{"compound": "zirconium titanium nickel germanide ZrTiNi2Ge2", "space_group": "Pmn21, orthorhombic", "method": "SevenNet-0 (machine-learned potential)", "remark": "without LO-TO splitting", "maximum zone-center phonon frequency (no LO-TO splitting) [cm⁻¹]": 250}
{"compound": "Ti-Ni-In-Ga compound Ti2Ni4InGa", "space_group": "P4/mmm, tetragonal", "method": "PET-OMat-S (machine-learned potential)", "remark": "without LO-TO splitting", "maximum zone-center phonon frequency (no LO-TO splitting) [cm⁻¹]": 245}
{"compound": "manganese iron magnesium nitride MnFe2MgN", "space_group": "P4/mmm, tetragonal", "method": "PBEsol", "remark": "without LO-TO splitting", "maximum zone-center phonon frequency (no LO-TO splitting) [cm⁻¹]": 591}
{"compound": "Y-Ti-Nb-Ir compound YTiNbIr2", "space_group": "I-4m2, tetragonal", "method": "PET-OMAD-S (machine-learned potential)", "remark": "without LO-TO splitting", "maximum zone-center phonon frequency (no LO-TO splitting) [cm⁻¹]": 285}
{"compound": "LaRhGa4Si2", "space_group": "P4/mmm", "method": "PET-MAD-S 1.6 (machine-learned potential)", "remark": "without LO-TO splitting", "maximum zone-center phonon frequency (no LO-TO splitting) [cm⁻¹]": 476}
{"compound": "Cu5Ga", "space_group": "Cmmm", "method": "PBEsol", "remark": "without LO-TO splitting", "maximum zone-center phonon frequency (no LO-TO splitting) [cm⁻¹]": 241}
{"compound": "Rh-Co-Zn-Al compound RhCoZnAl", "space_group": "F-43m, cubic", "method": "MACE-MPA-0 (machine-learned potential)", "remark": "without LO-TO splitting", "maximum zone-center phonon frequency (no LO-TO splitting) [cm⁻¹]": 295}
{"compound": "Sc-Pt-Ag compound Sc3Pt2Ag", "space_group": "P4/mmm, tetragonal", "method": "PBEsol", "remark": "without LO-TO splitting", "maximum zone-center phonon frequency (no LO-TO splitting) [cm⁻¹]": 282}
{"compound": "PbSi4O9", "space_group": "C2", "method": "PBEsol", "remark": "without LO-TO splitting", "maximum zone-center phonon frequency (no LO-TO splitting) [cm⁻¹]": 1034}
{"compound": "Cu3VSSe3", "space_group": "R3m", "method": "PBEsol", "remark": "without LO-TO splitting", "maximum zone-center phonon frequency (no LO-TO splitting) [cm⁻¹]": 427}
{"compound": "Pd-Ni-Cd compound PdNi2Cd", "space_group": "P4/mmm, tetragonal", "method": "PBEsol", "remark": "without LO-TO splitting", "maximum zone-center phonon frequency (no LO-TO splitting) [cm⁻¹]": 242}
{"compound": "Fe-Mn compound Fe2Mn7", "space_group": "P-62m, hexagonal", "method": "PET-OMat-S (machine-learned potential)", "remark": "without LO-TO splitting", "maximum zone-center phonon frequency (no LO-TO splitting) [cm⁻¹]": 285}